Co5PdPt6 [Cmmm, No. 65] by r²SCAN + SOC → orbital moments (spins along c, Pd) 0.022 μB, orbital moments (spins along a, Pd) 0.007 μB
Ba5Sb3 [P6_3/mcm, No. 193] by HSE06 hybrid DFT → calculated least direct gap 0.64 eV, calculated band gap with spin-orbit coupling 0.58 eV